Mg3SSe2 (Immm), -1% biaxial strain in the (001) plane by r²SCAN → maximum first-shell Se–neighbour separation r_max 2.747 Å, ε⊥ (normal to the (001) plane) 0.552 %
NiCu4 (I4/m), with the lattice vectors of TiCu4 by HSE → lowest optical phonon frequency at Γ (imaginary shown as negative) 126.6 cm-1
Mg2Cu2SnSb (P-4m2) by PET-OMAD-S (machine-learned potential) → Hill shear modulus 38.63 GPa, Young's modulus E in the Hill approximation 97.75 GPa, maximum phonon frequency at Γ (simulation cell) 242.6 cm-1, mixing energy relative to MgCuSn and MgCuSb in the F-43m structure -1.470 meV per atom, isotropic Poisson ratio (VRH) 0.265, longitudinal acoustic velocity (polycrystalline average) 4.509 km/s
Ta2NbWMo2 (Cmmm) by HSE → mean atomic volume 16.6 Å3/atom
Ir4SO3Cl4 (P3m1) by HSE06+D3 → crystallographic density Dx 8.378 g/cm^3, ⟨dNN⟩ 2.191 Å, unit-cell edge length a 6.662 Å, length of lattice vector c 5.109 Å, avg. distance from S to its 3 NNs 2.317 Å, avg. distance from O to its 3 NNs 2.100 Å
PNO (P3_2) by r2SCAN0 → calculated electronic band gap 8.42 eV
PbGe9Si2 (P3m1) by PET-MAD-S 1.6 (machine-learned potential) → c44 28.83 GPa, isotropic Poisson ratio (VRH) 0.259, longitudinal acoustic velocity (polycrystalline average) 4.482 km/s, S-wave velocity of the polycrystalline material 2.556 km/s, elastic-constant Debye temperature TD 293.9 K
Zr2TaNbGe2 (Immm), under biaxial strain of -1.5% in the (001) plane by HSE → DOS near EF (about ±0.2 eV) 0.354 states/eV per atom, E_strain 9.486 meV per atom, average of the two in-plane principal stresses (tension taken as positive) -5.551 GPa
GaAl2N3 (Cmc2_1) by GGA-PBEsol → S-wave velocity of the polycrystalline material 5.202 km/s, elastic-constant Debye temperature TD 779.3 K
InAt3 (C2/m) by vdW-DF-cx → harmonic mean of the directional hole effective masses 0.956 mₑ
BaRh2Cd (R-3m) by r²SCAN → mean atomic volume 25.5 Å3/atom
LaIr2B2C (I4/mmm) by vdW-DF → DOS near EF (about ±0.2 eV) 0.407 states/eV per atom
Re6AlGe (Pm-3) by HISS → calculated electronic band gap 0.00 eV
In2SiGeS6 (Cm) by HSE06+D3(BJ) → harmonic mean of the directional hole effective masses 0.794 mₑ, Hill shear modulus 18.80 GPa, Young's modulus E in the Hill approximation 48.58 GPa, maximum phonon frequency at Γ (simulation cell) 581.2 cm-1, mixing energy relative to InGeS3 and InSiS3 in the C2/m structure 2.407 meV per atom, isotropic Poisson ratio (VRH) 0.292
BaCuO2 (Cmcm) by r²SCAN → mean atomic volume 16.2 Å3/atom
K2CdTe2 (Ibam) by GGA-PBEsol → bulk elastic modulus 17 GPa